the study of adsorption in HSE06 (starting from r²SCAN's structures) predicts that the (112) LaRhAs surface [No. 109] has an E_ads(H) from HSE06 of -0.62 eV, a HSE06 adsorption energy of CO of -1.704 eV and a HSE06 adsorption energy of H relative to that of CO of 1.08 eV. the study of adsorption in HSE06 (starting from r²SCAN's structures) gives the (010) Pd6Ag2S surface [No. 65] (slab: large) an E_ads(H) from HSE06 of -0.60 eV. the study of adsorption in HSE06 (starting from r²SCAN's structures) gives the (100) surface of HfNiBi [Pmma] an E_ads(H) from HSE06 of -1.102 eV. the study of adsorption in HSE06 (starting from r²SCAN's structures) gives the (0001) surface of GaSiTe [R-3m] an E_ads(H) from HSE06 of 1.93 eV. the study of adsorption in HSE06 (starting from r²SCAN's structures) predicts that the (001) YRh3Sb surface [No. 107] has an E_ads(H) from HSE06 of -0.952 eV. the study of adsorption in HSE06 (starting from r²SCAN's structures) gives the (0001) klockmannite CuSe surface [No. 194] an E_ads(H) from HSE06 of 0.50 eV. the study of adsorption in HSE06 (starting from r²SCAN's structures) gives the (101) surface of Sr2Cu3Ge5 [Ibam] an E_ads(H) from HSE06 of -0.339 eV, a HSE06 adsorption energy of CO of -0.68 eV and a HSE06 adsorption energy of H relative to that of CO of 0.35 eV. the study of adsorption in HSE06 (starting from r²SCAN's structures) predicts that the (011) NaSCN surface [No. 62] has an E_ads(H) from HSE06 of 1.40 eV. the study of adsorption in HSE06 (starting from r²SCAN+rVV10's structures) predicts that the (0001) BiCuP2Se6 surface [No. 148] has an E_ads(H) from HSE06 of 1.17 eV. the study of adsorption in HSE06 (starting from r²SCAN's structures) predicts that the (010) CaRuSn2 surface [No. 63] has an E_ads(H) from HSE06 of -0.32 eV, an E_ads(N) from HSE06 of 0.53 eV and a HSE06 adsorption energy of H relative to that of N of -0.853 eV. the study of adsorption in HSE06 (starting from r²SCAN+rVV10's structures) gives the (100) AuAsTe surface [No. 12] an E_ads(H) from HSE06 of 0.28 eV. the study of adsorption in HSE06 (starting from r²SCAN's structures) predicts that the (103) surface of LaRh5Si2 [Immm] has an E_ads(H) from HSE06 of -0.873 eV, a HSE06 adsorption energy of CO of -2.23 eV and a HSE06 adsorption energy of H relative to that of CO of 1.36 eV. the study of adsorption in HSE06 (starting from r²SCAN's structures) gives the (110) Al2GeS surface [No. 122] an E_ads(H) from HSE06 of -0.08 eV. the study of adsorption in HSE06 (starting from r²SCAN's structures) predicts that the (11-20) ZrTe surface [No. 187] (remark: at this coverage) has an E_ads(H) from HSE06 of -0.62 eV. the study of adsorption in HSE06 (starting from r²SCAN's structures) predicts that the (110) LiRh2As surface [No. 225] has an E_ads(H) from HSE06 of -0.83 eV, a HSE06 adsorption energy of CO of -1.991 eV and a HSE06 adsorption energy of H relative to that of CO of 1.16 eV. the study of adsorption in HSE06 (starting from r²SCAN's structures) predicts that the (10-10) GaHf3N2 surface [No. 194] has an E_ads(H) from HSE06 of -0.62 eV.